r2SCAN+U, with independent particles predicts that tungsten dioxide (P4_2/mnm) has a film k at 365 nm of 0.12 and a film refractive index at 365 nm of 1.99. r2SCAN gives PaRu3B(211) surface (Pm-3m) an electron work function of 3.99 eV. r2SCAN, harmonic predicts that ScPtZn (Cmcm) has a minimum optical phonon frequency at q = 0 (r2SCAN, imaginary given as negative) of 93 cm^-1, a max. phonon frequency at q = 0 (r2SCAN, without NAC) of 244 cm^-1, a r2SCAN frequency of the softest cell-doubling mode (imaginary shown as negative) of 59 cm^-1, a frequency of the most unstable phonon mode from r2SCAN (negative, or 0 if all modes are stable) of 0 cm^-1, a maximum phonon energy ħω_max (r²SCAN) of 249 cm^-1 and an average phonon frequency (r2SCAN) of 150 cm^-1. HSE06 predicts that Al7O3(PO4)5 (P1) has a calculated Eg of 6.62 eV. r2SCAN gives NaHf2BO2 (P-3m1) a ΔEf of -2.08 eV/atom. r2SCAN+U gives hexagonal perovskite barium nickelate a theoretical density of 6.13 g/cc. r2SCAN+rVV10 predicts that Rb3KTe4 (Pbam) has a cell volume per atom of 38.0 Å³ per atom. Boltzmann equation in r2SCAN gives CaEuB12O8N8 (C2) (temperature: 300) a mean relative phonon linewidth at 300 K (r2SCAN) of 1.6 % and a wave-like tunneling fraction of the lattice thermal conductivity at 300 K from the Boltzmann transport equation with r2SCAN of 6.81 %. r2SCAN+U gives AlSiCN (P3m1) a ΔEf of -0.93 eV/atom. r2SCAN+rVV10 gives BaSnSb2 (I-42d) a ΔEf of -0.56 eV/atom. r2SCAN predicts that Sc7B10S2 (P-6m2) has a Fermi-level density of states of 0.35 per eV per atom. HSE06 gives MgAu2O4 (I41/a) a ΔEf of -0.75 eV/atom. r2SCAN, of the electrons alone, at long wavelengths gives BeGa2O4 (R-3) a linear birefringence of 0.025 and an index of refraction of 1.770. r2SCAN predicts that Ti2Ta2C3O (R-3m) has a modulus of rigidity of 171 GPa and a modulus of elasticity of 425 GPa. strained cells' levels (r2SCAN, without spin-orbit coupling) gives Co3Sn3Ge3IrTe6 (R-3) (temperature: 300, bands: hse06, carriers: electrons, doping: 19) an electron deformation potential of 2.8 eV. r2SCAN+U gives the (110) surface of Cu2Ta4O11 (C2/c) a specific surface energy of 1.20 J/m^2.